DFT results

With DD-RSH-CAM, we obtain for Fe substituting for Hf (Fe$_\text{Hf}$) in m-hafnium oxide (remark: this charge state isn't settled) a distance from the Fe atom to its nearest neighbour, O (charge +4) of 1.88 Å, a displacement of the Fe atom from the lattice site (charge +4) of 0.44 Å, a distance from the Fe atom to its nearest neighbour, O (charge +2) of 1.88 Å, a displacement of the Fe atom from the lattice site (charge +2) of 0.42 Å, a distance from the Fe atom to its nearest neighbour, O (charge 0) of 1.99 Å and a displacement of the Fe atom from the lattice site (charge 0) of 0.13 Å.
Calculations on the Hf–S complex (Hf$_\text{Si}$–S$_\text{O}$) in alpha-quartz silica (charge +3, spin 1/2, about C1 symmetry, nucleus: O with 1 Si at 1.66 Å and 1 Hf at 1.89 Å, 2.93 Å from the atom with the most spin) with r2SCAN on HSE06 geometries yield a quadrupole coupling eQVzz/h of ¹⁷O of -2.81 MHz and a net spin on the atom (in its Voronoi cell) of 0.022 electrons.